DFT results

When SiF(CH3)3 adsorbed on the Mo (110) facet is calculated with r2SCAN+rVV10//rev-vdW-DF2 (remark: the same calculation in rev-vdW-DF2 missed its lab check), the adsorption energy (negative values indicate binding) is -0.69 eV and the formation energy w.r.t. CH4(g) + SiH4(g) + HF(g) + H2(g) is -1.42 eV.